compound	space group	system	theory	E_m(V_Na) [eV]
Na2PtO2	Immm	ion: Na, by: vacancy, directions: 1	r²SCAN (on a learned potential's structures, which DFT didn't relax again where its forces were small, with any size correction from that potential's own relaxations)	0.35